DFT results

Task: estimate the r2SCAN ΔSCF result for a B interstitial defect (B_{i}) in monoclinic hafnium oxide (charge -1, atom: Hf with 7 O at 2.12 to 2.27 Å and 1 B at 2.31 Å, 2.3 Å from the defect) (remark: such values missed their lab check, which had only other elements; the frozen core may make Hf's shifts 10 to 20% too large).
Answer: initial-state part of the Hf 4f shift (relative to the perfect crystal) -0.70 eV

Q: What does ωB97X-D3(BJ) give for the gas-phase reaction Hf(CH3O)3Cp + Si(OH)(NH2)3 → Hf(OSi(NH2)3)(CH3O)2Cp + CH3OH (second reactant: a molecular model of a silanol on nitride; surface modeled: silicon nitride)?
A: The activation entropy at 298 K and 1 bar (from separated reactants, singlet path) is -221.0 J/(mol K) and the zero-point contribution to the activation enthalpy (from separated reactants, singlet path) is -2.7 kJ/mol.

Task: estimate the LDA on r2SCAN geometries result for slip by 1/2[1-10] on the (110) plane in cubic boron nitride (BN) [F-43m, cubic] (remark: not checked against measurements; the true top may lie between two points).
Answer: unstable stacking fault energy (also relaxed sideways) 6761 mJ/m²

Task: estimate the r2SCAN meta-GGA result for an O atom (bonded to 2 In and 2 Zn; 3.98 Å from the defect) at an O vacancy (charge 0; the missing O was bonded to 1 In, 2 Ga and 1 Zn; nearest metals Zn at 1.7 Å, Ga at 1.8 Å, Ga at 1.9 Å, In at 2.5 Å and Zn at 3.7 Å) in low-density a-InGaZnO4 (ρ = 5.24 g/cm³) (remark: such values missed their lab check; a learned potential made the glass).
Answer: quadrupole coupling C_Q of ¹⁷O 2.61 MHz and field-gradient asymmetry η 0.83

Q: What does rev-vdW-DF2 give for I in place of one Si atom 0.4 Å below the Si-terminated TaSi2(10-12) surface (I relaxes off the site)?
A: The height of I above the clean surface's top atoms is 0.79 Å, the displacement of I from the lattice site is 1.66 Å, the distance from I to the nearest Ta is 2.82 Å, the Bader charge of I is -0.44 e and the largest displacement of a host atom is 0.14 Å.

Q: What does PBE0-D3(BJ)//ωB97X-D3(BJ) give for the gas-phase dissociative electron attachment e⁻ + ZrCl(OMe) → Zr(OMe) + Cl⁻ (remark: not checked against measurements; a ground state's spin is unsure)?
A: The thermochemical threshold energy at 0 K is 1.80 eV.

Task: estimate the r2SCAN-D4//ωB97X-D3(BJ) result for gaseous ZrO (name: zirconium monoxide) (remark: not checked against measurements).
Answer: anion vertical detachment energy 1.09 eV

Q: What does rev-vdW-DF2 give for F absorbed interstitially just beneath the IrAl(110) surface with Al/Ir termination (most stable subsurface site at depths of 2.15 to 4.3 Å, 2.0 F per nm²)?
A: The largest displacement of a host atom is 0.50 Å and the strain energy of the host lattice is 2.75 eV.

Q: What does rev-vdW-DF2 give for an ordered monolayer of the phosphonic acid C6H7O3P (R-PO(OH)2 → RPO3H* + ½ H2, R = phenyl) on bare Ta(110) (5.21 molecules per nm², 2 per cell) (remark: not checked against measurements; a proton has passed between the heads, so the equation gives their average form)?
A: The reaction energy per molecule (from the uncoated surface and the gas, negative if favourable) is -3.02 eV and the reaction energy per area (from the uncoated surface and the gas, negative if favourable) is -15.8 eV/nm².

Task: estimate the r2SCAN+rVV10 result for the reaction Al* + CH3OH(g) → Al(OCH3)* + H* (on O) at a top Al atom (originally bonded to 3 O) on bare a-Al2O3 (1.11 nm² supercell) (remark: not checked against measurements; one patch of a glass that a learned potential made).
Answer: reaction energy of the ligand's uptake -1.97 eV

Q: What does optB88-vdW//rev-vdW-DF2 give for RuH(PF3)3* dissociation to Ru(PF3)3* + H* over the Ru/Si-terminated CsCl-type RuSi(110) slab (remark: the same calculation in rev-vdW-DF2 missed its lab check)?
A: The activation barrier from the adsorbed reactant is 1.08 eV.

Q: What does scalar-relativistic r2SCAN give for the Ca + In system (two neutral atoms in free space) (spin-polarized (unrestricted), lowest state found)?
A: The expectation value of S² (0.25 Å apart) is 0.75, the expectation value of S² (0.3 Å apart) is 0.75, the expectation value of S² (0.35 Å apart) is 0.75, the expectation value of S² (0.4 Å apart) is 0.75, the expectation value of S² (0.45 Å apart) is 0.76 and the expectation value of S² (0.5 Å apart) is 3.76.

Q: What does r2SCAN-D4//ωB97X-D3(BJ) give for the electron-induced cleavage of a free BCl2(NH3) molecule into neutral BCl2, the NH3⁺ fragment ion and 2 outgoing electrons (remark: not checked against measurements)?
A: The thermochemical threshold energy at 0 K is 11.03 eV.

Q: What does harmonic transition-state theory on optB88-vdW//rev-vdW-DF2 give for the reaction SiHI3* → SiI3* + H* on Si-terminated tetragonal WSi2(112) (remark: the same calculation in rev-vdW-DF2 missed its lab check on barriers; further bonds break past the saddle)?
A: The log10 of the backward rate constant in s⁻¹ (300 °C, per site at unit coverages) is -1.1 and the log10 of the reaction probability per collision from the gas (300 °C) is 0.0.

Task: estimate the LC-ωPBE result for the O_3≡Ge• center near the Ge(001)/nitrided GeO2 interface (5.1 Å into the amorphous GeO2 from interface 1, total charge 0, reaction: Ge• + H2 → Ge-H + H) (remark: one path at one site in one model; the end was held apart, and is no minimum; a doubtful saddle; no saddle lies above both ends; not checked against measurements).
Answer: reverse barrier 0.00 eV

Task: estimate the r2SCAN+rVV10 result for the reaction [C5H7N2]* + Ru(tmm)(CO)3 → [C5H7N2]Ru(tmm)(CO)2* + CO (Ru(tmm)(CO)3 = tricarbonyl(trimethylenemethane)ruthenium) at a full inhibitor layer of 1,3-dimethylimidazol-2-ylidene (bound by IMe → C5H7N2* + ½ H2; 3.4 per nm²) on bare Cu(111) slab (surface cell area 1.48 nm²) (remark: not checked against measurements; from a constrained structure, not a true saddle).
Answer: transition-state energy (relative to the separated reactants) 3.59 eV and activation barrier (from the adsorbed state) 4.07 eV